Relaxed structures from a DFT study of these cases:
- an O vacancy near the interface of amorphous SiO2 on amorphous InGaZnO4 (model 2)
- an O vacancy with added H near the interface of amorphous SiO2 on amorphous InGaZnO4 (model 2)

They can include metastable forms and reference structures, such as a clean host or a free molecule. Learned potentials proposed many of the starting structures, and made any amorphous part.

A periodic cell (Ga20In20O149Si35Zn20, charge +2), relaxed in r2SCAN:
244
Lattice="11 0 0 0 11 0 0 0 26.7144" pbc="T T T"
O 1.288 6.973 0.041
In 10.971 9.14 0.033
O 3.596 9.16 0.129
Zn 8.961 1.183 0.222
O 6.96 1.387 0.237
Zn 10.701 3.471 0.507
O 7.215 3.888 0.508
O 6.661 6.869 0.658
O 6.833 9.453 0.857
O 9.725 10.607 0.985
Zn 5.875 0.078 1.065
Ga 2.544 10.574 1.077
Zn 2.755 7.696 1.17
O 9.866 7.9 1.307
Zn 2.385 2.597 1.662
O 3.905 6.317 1.675
Zn 10.974 6.357 1.655
O 4.174 0.129 1.844
O 9.557 2.472 1.831
O 1.506 9.168 1.772
O 0.995 4.168 1.859
O 9.09 5.407 1.955
O 1.563 0.903 2.091
In 8.55 9.248 2.224
Zn 10.486 0.746 2.457
In 5.705 6.729 2.526
In 7.88 3.537 2.594
O 3.484 3.387 2.961
O 1.276 6.771 3.101
In 2.814 5.315 3.169
O 7.403 7.778 3.322
O 6.547 2.178 3.443
Ga 4.477 10.37 3.528
O 8.885 10.872 3.524
In 0.034 3.531 3.588
O 6.796 5.198 3.579
Ga 8.551 6.171 3.639
Ga 1.546 8.555 3.582
O 6.286 10.342 3.73
O 3.454 8.843 3.755
Zn 1.845 0.715 4.092
Zn 4.74 2.534 4.113
O 0.197 1.641 4.305
O 9.241 4.192 4.323
Ga 7.318 0.79 4.416
O 4.455 6.356 4.353
O 3.717 0.74 4.574
O 9.753 7.141 4.568
O 0.85 9.954 4.578
O 1.478 4.616 4.947
Zn 6.958 8.786 5.01
Zn 10.029 0.076 5.156
Ga 5.776 5.284 5.29
Ga 3.76 7.8 5.423
O 8.637 1.413 5.622
In 0.229 6.29 5.641
O 1.813 7.754 5.631
O 4.482 3.88 5.676
O 5.094 9.097 5.925
O 6.762 6.842 6.027
O 8.288 9.706 6.124
O 6.163 1.093 6.175
In 9.074 3.294 6.342
Ga 2.689 3.947 6.264
O 7.109 4.308 6.299
Ga 1.114 9.47 6.446
In 4.382 0.099 6.508
O 0.055 0.012 6.857
O 2.537 2.212 6.897
O 9.711 5.331 6.934
O 4.178 6.737 6.958
Zn 6.159 2.829 7.195
Ga 7.892 5.887 7.173
O 2.723 9.975 7.199
Zn 7.842 0.458 7.293
Zn 5.766 7.851 7.413
Ga 0.855 1.503 7.509
O 10.868 8.398 7.492
O 10.789 2.98 7.568
Ga 9.03 8.887 7.56
O 2.003 5.033 7.68
O 7.967 2.298 8.129
Ga 3.111 6.351 8.348
O 8.282 7.399 8.315
Zn 0.145 4.66 8.44
O 4.534 0.538 8.595
Zn 3.283 2.197 8.792
O 5.204 3.198 8.826
O 8.303 10.108 8.822
O 7.24 5.245 8.889
O 2.283 7.808 9.15
O 5.393 8.62 9.072
In 3.564 9.663 9.106
O 1.567 1.181 9.191
Ga 0.441 7.846 9.216
O 10.647 6.229 9.484
Ga 8.557 2.633 9.826
Ga 5.696 4.711 9.76
O 4.232 5.911 9.769
Ga 8.763 5.982 9.775
O 9.9 1.432 10.185
Zn 9.603 10.565 10.206
In 5.357 1.388 10.352
In 6.987 8.888 10.354
O 9.195 4.247 10.468
O 10.992 9.124 10.501
Ga 0.625 1.903 10.575
O 3.656 2.526 10.74
O 1.028 3.684 10.89
O 3.345 10.463 10.975
O 7.262 2.045 11.081
O 8.142 7.101 11.111
O 5.949 10.596 11.301
Ga 4.01 6.88 11.364
O 6.009 4.792 11.585
Ga 2.733 3.753 11.661
O 8.525 9.729 11.674
In 1.515 10.001 11.74
Zn 10.531 4.6 11.89
O 5.533 7.836 11.933
O 0.843 0.969 12.14
O 2.848 8.117 12.148
O 3.117 5.505 12.252
In 9.708 8.072 12.328
O 10.894 6.385 12.429
In 7.417 0.318 12.621
Zn 6.94 3.38 12.564
In 4.403 9.657 12.695
In 6.904 6.331 12.76
Zn 1.54 6.966 13.108
O 2.648 3.269 13.429
O 0.428 8.945 13.36
O 6.135 1.95 13.548
O 8.094 4.655 13.523
O 10.395 3.484 13.631
O 9.002 0.68 13.815
O 2.531 10.375 13.758
In 0.939 2.057 13.897
O 8.339 7.447 13.866
O 5.712 10.537 14.086
In 3.511 4.95 14.285
O 5.341 6.122 14.314
Si 1.233 9.804 14.518
Si 9.196 4.06 14.592
Si 5.617 1.022 14.786
O 0.222 0.017 14.953
O 2.204 6.454 15.001
Si 9.567 10.943 15.107
O 4.131 1.416 15.279
O 9.031 9.439 15.266
O 8.369 2.971 15.445
Si 8.234 8.052 15.37
O 4.086 8.143 15.527
Si 5.36 7.14 15.614
O 1.638 2.435 15.74
O 9.832 5.053 15.722
O 6.64 8.091 15.676
O 1.533 8.887 15.796
Si 2.591 7.69 16.017
O 6.628 1.127 16.053
O 3.917 3.9 16.142
Si 3.157 2.347 16.161
O 9.226 0.713 16.473
Si 8.036 1.8 16.502
O 8.864 7.238 16.591
O 5.171 6.128 16.867
Si 9.401 5.808 17.102
Si 4.705 4.678 17.407
O 2.647 7.406 17.587
O 3.171 1.914 17.695
O 5.952 3.801 17.848
O 8.248 5.006 17.898
O 8.034 2.355 18.01
O 10.58 6.105 18.159
O 0.737 0.76 18.384
Si 7.433 3.758 18.516
O 3.671 4.806 18.61
Si 2.002 1.74 18.794
Si 2.624 7.867 19.147
O 9.832 9.758 19.231
O 1.393 3.163 19.25
O 3.021 9.415 19.374
Si 10.849 0.011 19.534
Si 10.888 6.524 19.704
O 1.165 7.503 19.706
O 2.861 1.038 19.976
O 3.68 7.004 19.997
O 7.396 3.777 20.12
Si 3.827 5.41 20.118
O 9.954 1.109 20.348
O 9.727 7.408 20.424
O 0.16 5.141 20.521
Si 2.557 10.532 20.468
Si 1.279 3.972 20.648
Si 9.299 8.963 20.589
O 0.961 10.405 20.56
O 5.29 5.173 20.678
O 2.691 4.694 21.004
O 7.711 9.002 20.964
Si 6.531 4.411 21.335
Si 9.397 0.566 21.779
O 0.997 2.857 21.786
O 9.83 9.956 21.824
O 7.774 0.504 21.881
O 3.193 10.379 21.917
O 7.408 5.488 22.126
Si 7.25 9.976 22.207
O 5.934 3.255 22.288
O 5.661 9.825 22.304
O 10.025 1.511 22.931
Si 4.393 10.567 22.952
Si 0.449 2.254 23.163
O 4.847 1.077 23.285
O 8.863 7.379 23.338
O 9.645 4.969 23.354
Si 8.28 5.861 23.423
Si 5.32 2.577 23.593
O 7.844 9.695 23.705
O 1.361 1.192 24.009
O 3.967 3.313 24.175
O 0.476 3.464 24.235
O 0.947 6.004 24.338
O 3.861 9.901 24.321
Si 8.888 8.637 24.352
Si 10.779 4.886 24.469
O 6.44 2.685 24.779
O 7.497 5.572 24.781
O 10.317 9.172 24.815
O 3.166 7.362 24.942
O 5.592 8.335 25.401
Si 4.015 8.69 25.351
Si 2.056 6.307 25.472
Si 1.168 1.246 25.623
Si 3.465 3.458 25.694
O 8.186 8.104 25.759
O 2.781 4.898 25.923
O 10.191 4.913 26.014
O 10.74 1.798 26.167
O 2.353 2.321 26.237
O 1.495 10.787 26.248
Si 6.333 2.812 26.391
Si 6.752 8.234 26.493
O 4.731 3.095 26.685
In 8.273 5.681 26.664

A periodic cell (Ga20HIn20O149Si35Zn20, charge +3), relaxed in r2SCAN:
245
Lattice="11 0 0 0 11 0 0 0 26.7144" pbc="T T T"
In 10.96 9.151 0.045
O 1.283 6.969 0.061
O 3.619 9.189 0.123
Zn 8.953 1.196 0.209
O 6.958 1.39 0.234
Zn 10.704 3.486 0.5
O 7.216 3.885 0.501
O 6.626 6.864 0.655
O 6.824 9.455 0.844
Zn 5.854 0.073 1.019
O 9.708 10.623 0.983
Zn 2.778 7.725 1.129
Ga 2.545 10.593 1.072
O 9.887 7.933 1.363
Zn 10.972 6.356 1.638
Zn 2.395 2.61 1.655
O 3.864 6.328 1.693
O 4.172 0.15 1.838
O 1.523 9.168 1.762
O 9.576 2.501 1.851
O 0.994 4.212 1.86
O 9.063 5.437 1.953
O 1.556 0.917 2.089
In 8.53 9.271 2.225
Zn 10.485 0.751 2.445
In 5.675 6.736 2.525
In 7.881 3.565 2.591
O 3.469 3.4 2.973
In 2.779 5.324 3.173
O 1.187 6.772 3.208
O 7.361 7.805 3.308
O 6.552 2.207 3.44
Ga 4.478 10.383 3.518
O 8.885 10.888 3.529
In 0.02 3.519 3.56
O 6.785 5.218 3.584
Ga 8.517 6.215 3.621
Ga 1.551 8.58 3.562
O 3.455 8.85 3.749
O 6.283 10.359 3.738
Zn 1.85 0.735 4.085
Zn 4.745 2.552 4.104
O 0.204 1.654 4.318
O 9.264 4.231 4.329
Ga 7.316 0.813 4.404
O 4.44 6.359 4.362
O 3.718 0.754 4.562
O 9.632 7.191 4.648
O 0.855 9.968 4.565
O 1.49 4.61 4.958
Zn 6.941 8.803 5.007
Zn 10.034 0.118 5.145
Ga 5.778 5.304 5.296
Ga 3.747 7.808 5.425
In 0.231 6.31 5.483
O 8.63 1.44 5.614
O 4.505 3.883 5.697
O 1.81 7.774 5.667
O 5.074 9.109 5.932
O 6.759 6.866 6.045
O 6.152 1.12 6.165
O 8.235 9.735 6.154
In 9.087 3.316 6.331
Ga 2.707 3.958 6.271
O 7.132 4.335 6.299
Ga 1.116 9.495 6.429
In 4.375 0.119 6.493
O 0.048 0.034 6.841
O 2.537 2.219 6.895
O 9.753 5.36 6.944
O 4.172 6.741 6.962
Zn 6.149 2.857 7.168
Ga 7.923 5.913 7.154
O 2.712 10.012 7.202
Zn 7.819 0.477 7.272
Zn 5.747 7.865 7.409
Ga 0.851 1.52 7.495
O 10.856 8.464 7.503
O 10.772 2.985 7.595
Ga 9.019 8.914 7.558
O 2.047 4.994 7.736
O 7.955 2.3 8.126
O 8.347 7.395 8.331
Zn 0.154 4.716 8.364
Ga 3.115 6.36 8.355
O 4.536 0.552 8.586
Zn 3.274 2.208 8.777
O 5.226 3.204 8.832
O 8.294 10.11 8.848
O 7.25 5.275 8.885
O 2.287 7.83 9.147
O 5.393 8.614 9.084
In 3.574 9.679 9.09
O 1.557 1.171 9.182
Ga 0.45 7.909 9.169
O 10.715 6.265 9.567
Ga 5.712 4.725 9.748
Ga 8.544 2.645 9.809
O 4.242 5.917 9.777
Ga 8.77 6.011 9.759
O 9.884 1.458 10.228
Zn 9.595 10.594 10.209
In 5.361 1.417 10.322
In 6.991 8.921 10.343
O 9.174 4.269 10.466
O 10.975 9.109 10.544
Ga 0.632 1.885 10.569
O 3.638 2.542 10.719
O 0.989 3.659 10.971
O 3.354 10.472 10.967
O 7.254 2.074 11.088
O 8.196 7.126 11.128
H 0.131 6.31 11.192
O 5.949 10.623 11.288
Ga 4.059 6.861 11.374
O 6.015 4.82 11.585
Ga 2.72 3.75 11.666
O 8.509 9.771 11.686
In 1.538 9.986 11.73
O 5.57 7.837 11.948
Zn 10.385 4.339 11.978
O 0.83 0.933 12.135
O 2.88 8.115 12.114
O 10.982 6.329 12.18
O 3.097 5.512 12.265
In 9.693 8.156 12.328
In 7.398 0.361 12.621
Zn 6.901 3.39 12.573
In 4.427 9.665 12.669
In 6.946 6.33 12.759
Zn 1.627 6.967 13.117
O 2.675 3.238 13.427
O 0.457 8.806 13.379
O 8.156 4.622 13.494
O 6.121 1.969 13.58
O 10.419 3.439 13.714
O 2.505 10.337 13.737
O 8.994 0.696 13.812
In 0.993 1.991 13.9
O 8.46 7.364 13.871
O 5.712 10.543 14.075
In 3.534 4.906 14.294
O 5.362 6.068 14.287
Si 1.229 9.745 14.518
Si 9.189 4.028 14.64
Si 5.611 1.013 14.804
O 0.205 10.957 14.912
O 2.202 6.427 14.984
Si 9.552 10.935 15.091
O 9.015 9.426 15.216
O 4.122 1.383 15.301
Si 8.269 8.016 15.359
O 8.33 2.961 15.473
O 4.102 8.092 15.497
Si 5.378 7.092 15.584
O 6.665 8.038 15.584
O 1.642 2.401 15.744
O 9.82 5.047 15.741
O 1.555 8.858 15.804
Si 2.611 7.657 16.018
O 6.625 1.092 16.069
Si 3.157 2.322 16.187
O 3.92 3.875 16.152
O 9.229 0.696 16.464
Si 8.027 1.772 16.526
O 8.873 7.238 16.611
O 5.204 6.091 16.843
Si 9.392 5.798 17.132
Si 4.716 4.656 17.416
O 2.68 7.376 17.581
O 3.165 1.909 17.72
O 5.951 3.765 17.859
O 8.231 4.986 17.899
O 8.039 2.328 18.029
O 10.569 6.086 18.185
O 0.727 0.764 18.398
Si 7.432 3.732 18.532
O 3.675 4.815 18.605
Si 1.993 1.738 18.82
Si 2.635 7.862 19.141
O 9.816 9.761 19.246
O 1.395 3.168 19.267
O 3.023 9.414 19.347
Si 10.844 0.005 19.549
Si 10.895 6.526 19.724
O 1.169 7.506 19.681
O 2.85 1.031 19.997
O 3.683 7.006 20.003
O 7.406 3.754 20.133
Si 3.84 5.413 20.118
O 9.963 1.108 20.369
O 9.741 7.413 20.446
O 0.182 5.153 20.547
Si 2.555 10.514 20.462
O 5.314 5.179 20.646
Si 9.302 8.965 20.611
O 0.96 10.377 20.553
Si 1.294 3.978 20.666
O 2.715 4.688 21.011
O 7.715 8.998 20.99
Si 6.536 4.412 21.334
Si 9.402 0.568 21.8
O 1.008 2.867 21.804
O 9.837 9.958 21.844
O 7.78 0.502 21.908
O 3.198 10.337 21.904
O 7.418 5.492 22.112
Si 7.255 9.974 22.23
O 5.917 3.275 22.291
O 5.667 9.826 22.324
O 10.028 1.52 22.948
Si 4.387 10.569 22.942
Si 0.451 2.265 23.177
O 4.819 1.09 23.251
O 8.868 7.371 23.349
O 9.642 4.961 23.359
Si 8.277 5.856 23.418
Si 5.301 2.58 23.585
O 7.844 9.686 23.731
O 1.364 1.2 24.021
O 3.952 3.315 24.177
O 0.479 3.473 24.254
O 0.938 6.017 24.348
O 3.853 9.919 24.32
Si 8.889 8.624 24.367
Si 10.774 4.894 24.475
O 6.421 2.674 24.774
O 7.478 5.561 24.767
O 10.315 9.163 24.831
O 3.153 7.378 24.962
Si 4.018 8.705 25.341
O 5.593 8.34 25.385
Si 2.048 6.312 25.481
Si 1.163 1.254 25.631
Si 3.46 3.466 25.696
O 8.188 8.075 25.778
O 2.777 4.906 25.929
O 10.182 4.93 26.02
O 10.735 1.807 26.178
O 2.347 2.329 26.252
O 1.485 10.793 26.256
Si 6.326 2.813 26.384
Si 6.741 8.228 26.488
In 8.248 5.682 26.648
O 4.726 3.103 26.689

A periodic cell (Ga20HIn20O149Si35Zn20, charge +3), relaxed in r2SCAN:
245
Lattice="11 0 0 0 11 0 0 0 26.7144" pbc="T T T"
In 10.948 9.146 0.037
O 1.277 6.963 0.058
O 3.603 9.183 0.113
Zn 8.946 1.189 0.21
O 6.949 1.387 0.226
Zn 10.697 3.476 0.5
O 7.205 3.885 0.508
O 6.634 6.864 0.656
O 6.813 9.451 0.846
Zn 5.845 0.072 1.013
O 9.7 10.616 0.985
Zn 2.768 7.719 1.13
Ga 2.534 10.585 1.069
O 9.87 7.92 1.343
Zn 10.964 6.356 1.643
Zn 2.382 2.599 1.657
O 3.862 6.325 1.688
O 4.164 0.139 1.834
O 9.564 2.489 1.846
O 1.512 9.161 1.762
O 0.986 4.196 1.86
O 9.063 5.425 1.956
O 1.548 0.906 2.089
In 8.522 9.26 2.224
Zn 10.472 0.742 2.45
In 5.673 6.729 2.522
In 7.872 3.554 2.594
O 3.467 3.394 2.963
In 2.775 5.316 3.167
O 1.19 6.765 3.198
O 7.357 7.795 3.311
O 6.543 2.192 3.438
Ga 4.469 10.375 3.514
O 8.874 10.875 3.533
In 0.011 3.51 3.563
O 6.778 5.209 3.584
Ga 8.511 6.203 3.624
Ga 1.542 8.572 3.564
O 6.273 10.346 3.745
O 3.444 8.844 3.752
Zn 1.837 0.721 4.087
Zn 4.735 2.543 4.098
O 0.19 1.639 4.312
O 9.25 4.217 4.327
Ga 7.306 0.801 4.406
O 4.434 6.353 4.358
O 3.708 0.745 4.559
O 9.644 7.184 4.624
O 0.842 9.955 4.573
O 1.477 4.598 4.95
Zn 6.937 8.794 5.011
Zn 10.022 0.103 5.152
Ga 5.766 5.296 5.296
Ga 3.74 7.798 5.424
In 0.222 6.299 5.493
O 8.621 1.431 5.617
O 4.49 3.873 5.686
O 1.803 7.76 5.669
O 5.065 9.098 5.939
O 6.757 6.859 6.044
O 6.144 1.103 6.166
O 8.237 9.722 6.159
In 9.072 3.311 6.333
Ga 2.692 3.938 6.263
O 7.113 4.329 6.303
Ga 1.098 9.477 6.439
In 4.362 0.108 6.49
O 0.036 0.021 6.853
O 2.527 2.199 6.89
O 9.727 5.357 6.932
O 4.173 6.724 6.957
Zn 6.141 2.842 7.161
Ga 7.905 5.906 7.169
O 2.698 9.998 7.203
Zn 7.815 0.471 7.276
Zn 5.742 7.856 7.412
Ga 0.839 1.511 7.503
O 10.846 8.437 7.511
O 10.766 2.984 7.585
Ga 9.011 8.896 7.569
O 2.03 4.985 7.717
O 7.951 2.3 8.132
Ga 3.108 6.337 8.343
Zn 0.139 4.711 8.366
O 8.294 7.403 8.36
O 4.532 0.527 8.585
Zn 3.273 2.191 8.776
O 5.199 3.186 8.809
O 7.237 5.254 8.893
O 8.279 10.107 8.85
O 5.374 8.588 9.093
In 3.559 9.657 9.084
O 1.549 1.182 9.193
Ga 0.443 7.842 9.179
O 2.282 7.797 9.153
O 10.653 6.233 9.543
Ga 5.685 4.698 9.731
Ga 8.547 2.646 9.818
O 4.226 5.901 9.775
Ga 8.755 5.977 9.782
O 9.889 1.452 10.209
Zn 9.592 10.596 10.189
In 5.359 1.38 10.324
In 6.986 8.903 10.331
O 9.153 4.255 10.518
O 10.994 9.119 10.499
Ga 0.618 1.921 10.571
O 3.652 2.516 10.724
O 1.019 3.69 10.934
O 3.367 10.455 10.961
O 7.258 2.028 11.077
O 8.158 7.089 11.17
Ga 3.995 6.883 11.35
O 5.957 10.589 11.303
Ga 2.745 3.752 11.645
O 5.989 4.749 11.564
O 8.526 9.722 11.683
In 1.538 10.034 11.725
Zn 10.527 4.598 11.896
O 5.54 7.814 11.947
O 0.833 0.976 12.137
O 2.841 8.118 12.144
In 9.81 8.128 12.162
O 3.091 5.513 12.252
Zn 6.931 3.355 12.544
In 7.415 0.327 12.62
O 10.812 6.364 12.607
In 6.874 6.277 12.704
In 4.413 9.658 12.688
Zn 1.55 6.947 13.105
O 0.439 8.958 13.338
O 2.682 3.245 13.409
O 8.077 4.642 13.542
O 6.157 1.948 13.574
O 10.39 3.48 13.668
O 2.544 10.391 13.742
O 9.006 0.679 13.816
In 0.963 2.061 13.889
O 8.61 7.255 14.024
H 9.302 6.56 14.087
O 5.719 10.531 14.086
In 3.51 4.92 14.278
O 5.364 6.072 14.271
Si 1.253 9.805 14.501
Si 9.176 4.028 14.613
Si 5.622 1.011 14.798
O 0.233 0.005 14.956
O 2.228 6.439 14.999
Si 9.583 10.948 15.101
O 9.028 9.431 15.232
O 4.138 1.406 15.289
O 8.386 2.958 15.505
O 6.688 8.046 15.503
O 4.129 8.116 15.482
Si 8.292 8.055 15.493
Si 5.387 7.099 15.557
O 1.656 2.462 15.727
O 9.746 5.145 15.683
O 1.567 8.874 15.764
Si 2.63 7.684 16.001
O 6.635 1.096 16.066
O 3.95 3.898 16.134
Si 3.171 2.351 16.167
O 9.229 0.679 16.482
Si 8.035 1.763 16.536
O 5.252 6.112 16.829
O 8.838 7.269 16.75
Si 9.395 5.791 17.157
Si 4.739 4.679 17.399
O 2.71 7.425 17.569
O 3.172 1.929 17.699
O 5.965 3.783 17.859
O 8.268 4.948 17.92
O 8.027 2.303 18.045
O 10.608 6.061 18.168
O 0.737 0.776 18.377
Si 7.436 3.711 18.55
O 3.689 4.848 18.578
Si 2.001 1.753 18.799
Si 2.655 7.883 19.134
O 9.833 9.766 19.221
O 1.398 3.18 19.252
O 3.044 9.432 19.355
Si 10.854 0.016 19.527
Si 10.919 6.528 19.711
O 1.184 7.516 19.659
O 2.86 1.051 19.977
O 3.694 7.019 19.999
O 7.407 3.738 20.148
Si 3.852 5.425 20.101
O 9.965 1.114 20.344
O 9.751 7.415 20.41
O 0.2 5.163 20.546
O 0.97 10.397 20.537
Si 2.565 10.539 20.457
O 5.325 5.183 20.626
Si 9.311 8.969 20.585
Si 1.308 3.98 20.658
O 2.732 4.689 20.99
O 7.724 8.999 20.96
Si 6.531 4.41 21.339
Si 9.406 0.571 21.775
O 1.023 2.869 21.795
O 9.844 9.961 21.818
O 7.784 0.502 21.877
O 3.197 10.379 21.904
O 7.409 5.49 22.119
Si 7.256 9.975 22.202
O 5.897 3.278 22.29
O 5.666 9.828 22.29
O 10.032 1.522 22.922
Si 4.398 10.568 22.938
Si 0.455 2.263 23.165
O 4.849 1.077 23.276
O 8.863 7.374 23.34
O 9.636 4.961 23.356
Si 8.274 5.859 23.421
Si 5.3 2.581 23.592
O 7.842 9.69 23.703
O 1.359 1.196 24.014
O 3.941 3.302 24.177
O 0.474 3.469 24.243
O 0.932 6.011 24.346
O 3.858 9.899 24.303
Si 8.881 8.631 24.355
Si 10.768 4.888 24.472
O 6.423 2.697 24.775
O 7.48 5.571 24.773
O 10.308 9.171 24.82
O 3.148 7.366 24.956
Si 4.011 8.693 25.336
O 5.585 8.328 25.387
Si 2.042 6.304 25.48
Si 1.153 1.248 25.625
Si 3.449 3.455 25.697
O 8.18 8.094 25.765
O 2.769 4.897 25.928
O 10.178 4.918 26.017
O 10.724 1.801 26.168
O 2.336 2.32 26.249
O 1.474 10.786 26.251
Si 6.319 2.814 26.386
Si 6.738 8.227 26.486
O 4.717 3.093 26.687
In 8.25 5.677 26.655

A periodic cell (Ga20HIn20O149Si35Zn20, charge +3), relaxed in r2SCAN:
245
Lattice="11 0 0 0 11 0 0 0 26.7144" pbc="T T T"
O 1.274 6.964 0.049
In 10.947 9.155 0.027
O 3.609 9.182 0.115
Zn 8.95 1.194 0.196
O 6.953 1.397 0.227
Zn 10.707 3.478 0.486
O 7.205 3.894 0.508
O 6.636 6.874 0.652
O 6.803 9.459 0.839
Zn 5.844 0.084 1.011
O 9.698 10.62 0.973
Zn 2.767 7.719 1.118
Ga 2.537 10.585 1.062
O 9.871 7.926 1.332
Zn 2.396 2.591 1.643
Zn 10.965 6.359 1.626
O 3.853 6.32 1.676
O 4.163 0.143 1.832
O 9.571 2.491 1.833
O 0.998 4.195 1.849
O 1.513 9.159 1.755
O 9.073 5.431 1.945
O 1.549 0.905 2.081
In 8.515 9.262 2.207
Zn 10.471 0.738 2.441
In 5.662 6.734 2.51
In 7.875 3.548 2.584
O 3.476 3.385 2.953
In 2.772 5.304 3.152
O 1.179 6.763 3.202
O 7.348 7.798 3.293
O 6.546 2.186 3.429
In 0.014 3.496 3.541
Ga 4.47 10.369 3.509
O 8.876 10.868 3.52
O 6.774 5.208 3.558
Ga 8.5 6.211 3.598
Ga 1.552 8.575 3.556
O 3.454 8.833 3.74
O 6.274 10.341 3.738
Zn 1.837 0.716 4.081
Zn 4.737 2.527 4.091
O 0.186 1.629 4.302
O 9.249 4.199 4.298
O 4.421 6.34 4.349
Ga 7.307 0.792 4.396
O 3.707 0.735 4.556
O 9.622 7.185 4.617
O 0.85 9.949 4.572
O 1.485 4.585 4.934
Zn 6.94 8.789 5.005
Zn 10.024 0.081 5.143
Ga 5.763 5.282 5.267
In 0.234 6.303 5.421
Ga 3.745 7.789 5.424
O 8.62 1.405 5.608
O 4.499 3.862 5.679
O 1.809 7.757 5.66
O 5.069 9.091 5.93
O 6.738 6.848 6.004
O 6.141 1.103 6.159
O 8.247 9.715 6.151
In 9.069 3.287 6.295
Ga 2.703 3.932 6.254
O 7.122 4.31 6.263
Ga 1.111 9.469 6.444
In 4.365 0.1 6.489
O 0.044 0.011 6.843
O 2.537 2.196 6.888
O 9.733 5.34 6.865
O 4.168 6.728 6.967
Ga 7.91 5.895 7.094
Zn 6.138 2.847 7.156
O 2.71 9.986 7.211
Zn 7.808 0.454 7.27
Zn 5.752 7.842 7.406
Ga 0.848 1.502 7.49
O 10.76 2.963 7.543
O 10.872 8.439 7.536
Ga 9.041 8.905 7.561
O 2.046 4.982 7.705
O 7.934 2.276 8.125
Zn 0.133 4.725 8.229
O 8.338 7.371 8.272
Ga 3.11 6.338 8.358
O 4.539 0.528 8.584
Zn 3.274 2.178 8.788
O 5.209 3.197 8.818
O 7.174 5.296 8.827
O 8.291 10.084 8.853
O 5.395 8.597 9.079
In 3.576 9.657 9.095
O 1.555 1.183 9.182
O 2.292 7.794 9.191
Ga 0.451 7.851 9.215
O 10.681 6.201 9.509
Ga 5.688 4.72 9.745
Ga 8.698 6.016 9.69
Ga 8.57 2.637 9.794
O 4.207 5.893 9.804
O 9.905 1.445 10.199
Zn 9.595 10.577 10.21
In 5.422 1.413 10.278
O 9.181 4.285 10.363
In 6.984 8.903 10.357
O 10.968 9.1 10.527
Ga 0.633 1.912 10.57
O 3.687 2.482 10.739
O 1.117 3.666 10.904
O 3.323 10.432 10.974
O 7.295 2.049 11.09
O 8.165 7.11 11.088
Zn 10.758 4.957 11.318
O 5.94 10.613 11.281
Ga 4.016 6.89 11.387
O 6.036 4.784 11.578
Ga 2.829 3.756 11.651
O 8.523 9.751 11.702
In 1.504 9.973 11.736
O 5.553 7.832 11.932
O 0.812 0.947 12.124
O 2.873 8.132 12.231
O 3.125 5.513 12.281
In 9.72 8.088 12.313
O 10.933 6.408 12.461
In 7.397 0.317 12.62
Zn 6.938 3.369 12.566
In 6.945 6.313 12.747
In 4.416 9.668 12.669
Zn 1.572 6.965 13.186
O 2.801 3.231 13.411
O 0.435 8.948 13.377
O 8.161 4.592 13.533
O 6.187 1.936 13.602
H 9.722 2.125 13.719
O 8.992 0.71 13.848
O 8.364 7.445 13.846
O 2.458 10.517 13.789
In 1.297 1.833 13.902
O 10.236 2.973 13.919
O 5.697 10.527 14.077
In 3.569 4.938 14.309
O 5.396 6.111 14.315
Si 1.215 9.805 14.544
Si 9.116 3.966 14.703
Si 5.624 0.996 14.816
O 0.201 0 15.014
O 2.244 6.426 15.037
Si 9.554 10.955 15.156
O 4.146 1.418 15.306
O 9.015 9.451 15.274
Si 8.26 8.034 15.358
O 4.117 8.138 15.498
O 8.155 3.018 15.582
Si 5.396 7.142 15.607
O 1.716 2.485 15.738
O 9.891 4.953 15.729
O 6.674 8.094 15.674
O 1.571 8.869 15.784
Si 2.637 7.684 16.031
O 6.601 1.023 16.113
Si 3.221 2.374 16.219
O 3.988 3.909 16.172
O 9.207 0.756 16.496
O 8.909 7.17 16.53
Si 7.956 1.771 16.596
O 5.207 6.151 16.872
Si 9.458 5.761 17.097
Si 4.741 4.715 17.445
O 2.706 7.437 17.6
O 3.2 1.934 17.743
O 5.981 3.848 17.911
O 8.328 4.946 17.907
O 7.97 2.296 18.109
O 10.629 6.115 18.14
O 0.749 0.785 18.389
Si 7.462 3.755 18.571
O 3.671 4.853 18.611
Si 2.007 1.763 18.824
Si 2.649 7.897 19.163
O 9.83 9.783 19.216
O 1.398 3.193 19.255
O 3.04 9.446 19.382
Si 10.853 0.028 19.533
Si 10.907 6.548 19.693
O 1.179 7.532 19.69
O 2.851 1.065 20.014
O 3.688 7.031 20.029
Si 3.831 5.436 20.131
O 7.445 3.814 20.169
O 9.96 1.127 20.345
O 9.733 7.428 20.393
O 0.171 5.172 20.521
Si 2.554 10.549 20.482
Si 9.298 8.981 20.573
O 0.959 10.408 20.552
Si 1.283 3.998 20.656
O 5.301 5.181 20.657
O 7.71 9.011 20.949
O 2.699 4.712 21.014
Si 6.535 4.443 21.354
Si 9.393 0.58 21.771
O 0.99 2.883 21.788
O 9.827 9.97 21.812
O 7.77 0.514 21.868
O 3.179 10.387 21.933
O 7.38 5.543 22.141
Si 7.244 9.985 22.19
O 5.931 3.283 22.294
O 5.654 9.836 22.282
O 10.017 1.523 22.927
Si 4.396 10.581 22.945
Si 0.439 2.269 23.16
O 4.857 1.089 23.274
O 8.879 7.394 23.347
O 9.621 4.972 23.356
Si 8.271 5.887 23.429
Si 5.316 2.591 23.588
O 7.828 9.702 23.694
O 1.355 1.205 24.002
O 3.956 3.315 24.168
O 0.462 3.474 24.238
O 0.926 6.018 24.335
O 3.87 9.92 24.319
Si 8.879 8.658 24.351
Si 10.761 4.896 24.465
O 6.433 2.705 24.776
O 7.479 5.599 24.783
O 10.302 9.211 24.813
O 3.139 7.38 24.947
Si 4.012 8.699 25.333
O 5.583 8.321 25.379
Si 2.038 6.31 25.467
Si 1.159 1.25 25.613
Si 3.455 3.463 25.685
O 8.181 8.121 25.763
O 2.769 4.904 25.912
O 10.18 4.926 26.014
O 10.731 1.801 26.161
O 2.342 2.325 26.234
O 1.482 10.789 26.241
Si 6.322 2.823 26.386
Si 6.736 8.235 26.478
O 4.718 3.102 26.681
In 8.254 5.685 26.658
